Computed values

[r²SCAN shifted to the HSE06 gap] LiF3 (R-3m): constringence = 12
[r²SCAN+rVV10 shifted to the HSE06 gap] triclinic C20H26N4O6S2 (P-1): constringence = 6.9
[r²SCAN+rVV10 shifted to the HSE06 gap] C14H14O5 (P-1): constringence = 4.8
[r²SCAN+rVV10 shifted to the HSE06 gap] triclinic C26H24N6O4 (P-1): constringence = 9.4
[r²SCAN+rVV10 shifted to the HSE06 gap] monoclinic C40H26K2O8 (C2/c): constringence = 8.2
[r²SCAN+rVV10 shifted to the HSE06 gap] monoclinic CsSnICl2 (P21/m): constringence = 7.3
[r²SCAN shifted to the HSE06 gap] tetragonal Fr2PdF5 (P4/mmm): constringence = 4.3
[r²SCAN+rVV10 shifted to the HSE06 gap] triclinic C16H12F3NO3 (P-1): constringence = 5.0
[r²SCAN shifted to the HSE06 gap] LiCdF4 (P-1): constringence = 4.3
[r²SCAN+rVV10 shifted to the HSE06 gap] C10H8N2O (P-1): constringence = 9.2
[r²SCAN+rVV10 shifted to the HSE06 gap] monoclinic InAlF4 (C2/m): constringence = 5.6
[r²SCAN+rVV10 shifted to the HSE06 gap] C20H6F12O12S4 (P-1): constringence = 7.4
[r²SCAN+rVV10 shifted to the HSE06 gap] triclinic C4H8N10O2 (P-1): constringence = 11
[r²SCAN+rVV10 shifted to the HSE06 gap] triclinic C36H34N2 (P-1): constringence = 5.7
[r²SCAN+rVV10 shifted to the HSE06 gap] triclinic C32H36N2O4S2 (P-1): constringence = 4.6
[r²SCAN+rVV10 shifted to the HSE06 gap] triclinic (HBr)(Br2) (P-1): constringence = 9.8